DFT results

OH on a GaN(0001) slab with NH₂ on three out of four top Ga atoms and NH₃ on the others (0.95 intact molecules per nm²) was studied in RPBE-D3//r²SCAN+rVV10 (remark: not checked against measurements; the slab has an unscreened polarization field; at best metastable, as a reacted form is lower in r2SCAN+rVV10), where its E_ads (negative for stable adsorption) equals -0.69 eV. Within r²SCAN-D4//ωB97X-D3(BJ), the gas-phase dissociation Sn(CH2Ph)Cl3 → SnCl3 + CH2Ph (remark: not checked against measurements) is found to have a bond dissociation energy at 0 K of 2.09 eV. An O atom (bonded to 1 In, 1 Ga and 2 Zn; 2.98 Å from the defect) at interstitial H (charge +1; as a hydroxyl; nearest metals Ga at 2.4 Å, Zn at 2.5 Å, Zn at 2.7 Å, Zn at 2.8 Å and Ga at 2.9 Å) in non-crystalline InGaZnO₄ was studied in r2SCAN (remark: not checked against measurements; a learned potential made the glass; includes a lasting rearrangement of the glass; without the cell's charged background, about 0.2 eV higher per unit of positive charge; with the core hole its sign may differ), where its initial-state O 1s core-level binding energy shift relative to the O average in the defect-free film equals 0.44 eV and its O 1s binding energy shift without final-state effects, relative to the same atom in the absence of the defect equals -0.23 eV. Within ωB97M-V//ωB97X-D3(BJ), e + RuHCl → H + RuCl+ + 2e (dissociative ionization, gas phase) (remark: not checked against measurements; a ground state's spin is unsure) is found to have a minimum energy thermochemically required for the reaction at 0 K of 10.55 eV. Within rev-vdW-DF2, the band of the bend of OH bonded to two Al and Mo (mixed with the bend of OH bonded to two Al; the 4th highest in wavenumber of 4 such; one mode per cell) at the reacting site after the step O-H* + MoOCl4 → O-MoOCl3* + HCl on hydroxylated α-Al₂O₃(0001) (15.3 bridging OH/nm²) (cell covering 1.4 square nanometres) (remark: not checked against measurements; the product may have lower forms; less sure, as it couples to atoms that were held) is found to have an IR band intensity per simulation cell (electric field along the surface normal) of 25 km/mol. CH on Ru(101̄1) was studied in rev-vdW-DF2 (remark: this method missed its lab check), where its formation energy relative to CH₄(g) and H₂(g) equals -0.05 eV. An Y-on-Ge substitution (Y(Ge)) in rutile germanium(IV) oxide (ground-state structure at each charge state q) was studied in HSE06 (remark: the supercell may bias an open shell's anisotropy; not checked against measurements), where its (+1/0) charge transition level above the VBM at -1.5% hydrostatic volume change equals 0.094 eV, its (+1/0) charge transition level above the VBM at +1.5% hydrostatic volume change equals 0.128 eV, its defect level E(+1/0) − Ev, (001) biaxial strain of -2% equals 0.098 eV, its defect level E(+1/0) − Ev, (001) biaxial strain of +2% equals 0.141 eV, its ε(+1/0) − E_VBM under [100] uniaxial stress at -1% strain equals 0.115 eV and its ε(+1/0) − E_VBM under [100] uniaxial stress at +1% strain equals 0.120 eV. Within r²SCAN ΔSCF on r²SCAN+rVV10 geometries, an O atom (bonded to C, and to Al of the surface; one of 2 alike) of intact adsorbed Mo(CO)6 on bare NiAl(110) (coverage 1.08 per nm²) (remark: not checked against measurements; at best metastable, as a reacted form is lower) is found to have a chemical shift ΔEb of the O 1s photoelectron line against C-bonded O in Mo hexacarbonyl vapour, on adding the substrate's work function before adsorption of -3.29 eV, an initial-state part of the O 1s shift (relative to O bonded to C in gaseous hexacarbonylmolybdenum, after adding the adsorbate-free surface's work function) of -0.49 eV and a final-state (screening) part of the O 1s shift (relative to O bonded to C in gaseous hexacarbonylmolybdenum, after adding the adsorbate-free surface's work function) of -2.80 eV. An F atom (bonded to W, and to Ti of the surface; F-W 2.12 Å, F-surface Ti 2.05 Å; one of 2 alike) of intact adsorbed WF6 on bare TiSi₂ (001) substrate (C54 phase) (adsorbed at an areal density of 0.64/nm²) was studied in RPBE ΔSCF on r²SCAN+rVV10 geometries (remark: not checked against measurements; the thin slab distorts; the surface is metastable, as it has a lower form; at best metastable, as a reacted form is lower), where its BE(F 1s) + Φ(adsorbate-free surface) − BE(F 1s, F bonded to W in WF₆ gas) equals -5.50 eV. The reaction Si-F + HCl → Si-Cl + HF of one molecule with one Si-F bond in 7 at.% F-doped silica glass (SiOF) modeled as Si₃₆F₈O₆₈ (at one 1.58 Å bond selected for a low transition-state energy, attacked Si coordinated by F (1.58 Å) and three O (1.60, 1.61 and 1.61 Å), leaving F by 1 Si) was studied in transition-state theory on r²SCAN+rVV10 (remark: not checked against measurements; the glass is a bond-switching model; may be several orders of magnitude too high; no tunnelling or back reaction), where its base-10 logarithm of the unimolecular rate constant in s⁻¹ for reaction of the pre-reactive complex at 25 °C equals -14.9 and its log10 per-bond rate (s⁻¹, equilibrated with 1 bar of gas, 25 °C) equals -17.9. The reaction Mo(CO)6 → Mo(CO)5* + CO* at a full inhibitor layer of HCOOH (bound by HCOOH → CHO2* + ½ H2; 7.2 per nm²), less one molecule per cell, on bare molybdenum(110) (at a gas pressure of 10 Pa, in a 1.54 nm² simulation cell) was studied in transition-state theory on r²SCAN+rVV10 (remark: not checked against measurements; from a constrained structure, not a true saddle; the inhibitors move aside, over an unknown barrier; the top may be a constrained point on the way into the layer; with estimated vibrations), where its lg(r_net / s⁻¹) per site, competing pathways excluded, T = 150 °C equals -11.8, its lg(r_net / s⁻¹) per site, competing pathways excluded, T = 250 °C equals -10.0 and its lg(r_net / s⁻¹) per site, competing pathways excluded, T = 350 °C equals -8.7. a free-standing (0001) film of 6 cation layers cut from layered hexagonal (P63/mmc) ZnO (indexed on a 3.4 × 3.4 × 4.4 Å cell, bare) was studied in r²SCAN+rVV10 (remark: not checked against measurements; the k-mesh can miss a band edge), where its E_vac − E_VBM averaged over both surfaces equals 5.76 eV, its electron affinity averaged over both surfaces equals 4.14 eV and its calculated band-gap energy (counting any surface states) equals 1.63 eV.